Q: What does r2SCAN+rVV10 give for LaBi3Te6 (P2_1/m)?
A: The enthalpy of formation is -0.65 eV atom⁻¹.

Q: What does DFT (r2SCAN) give for Au9Sn (C2/m)?
A: The enthalpy of formation is 0.01 eV atom⁻¹.

Q: What does r2SCAN+rVV10 give for C4H6O5N6 (P2_1)?
A: The enthalpy of formation is -0.19 eV atom⁻¹.

Q: What does DFT (r2SCAN) give for CuTa3O8 (P21/c)?
A: The enthalpy of formation is -2.73 eV atom⁻¹.